1. CHCCHCO* fragmentation step giving CHCCH* + CO* on an Rh(100) slab: RPBE//rev-vdW-DF2 ETS − EIS, with the adsorbed reactant as initial state 0.65 eV, transition-state level on the energy profile, with the gas-phase reactant as zero -2.46 eV
2. reaction Ir(C2H4)2(acac)* → Ir(C2H4)(acac)* + C2H4* on Ir(111) precovered with 23.0 B per nm², 1.61 nm² cell, acac: acetylacetonate: rev-vdW-DF2 (remark: this method missed its lab check on clean surfaces' barriers; the layer has a lower arrangement that the search missed; the search may have missed a lower arrangement of the layer; DFT didn't follow the whole path) ETS − EIS, with the adsorbed reactant as initial state 0.84 eV, transition-state level on the energy profile, with the gas-phase reactant as zero -1.88 eV
3. the reaction Ru(EtCp)(dmpd)* → Ru(dmpd)* + (EtCp)* on Ru(10-15) precovered with 5.9 NH per nm², 1.69 nm² cell, dmpd: 2,4-dimethylpentadienyl: RPBE//rev-vdW-DF2 (remark: the layer rearranges into a higher form than its reference, and a lower one may exist; the barrier may be far too high, as the path may not begin at the reactant's lowest pose; the saddle has no imaginary mode on a rigid slab; the search may have missed a lower arrangement of the layer; the reactant is unbound in this method, so this means little) ETS − EIS, with the adsorbed reactant as initial state 1.12 eV
4. adsorbed AlClI → adsorbed AlCl + adsorbed I on θ-CuAl2(101) with Al/Cu termination: rev-vdW-DF2 (remark: this method missed its lab check) ETS − EIS, with the adsorbed reactant as initial state 0.27 eV